crystal & space group & case & method & remark & electron effective mass [m0] \\
\hline
MgPb6S7 & C2/m, monoclinic & - & GGA-PBEsol & - & 0.19 \\
Pb2SnSTe2 & P-3m1, trigonal & - & SG4 & doubtful: the gap is so narrow that the bands may be inverted & 0.12 \\
In3GaTeSe3 & Pm & sheet, 2 layers & DFT-LDA & - & 0.14 \\
MgMn2O8 & P-3m1, trigonal & 2D form, 3 ML & LDA+U & doubtful & 3.63 \\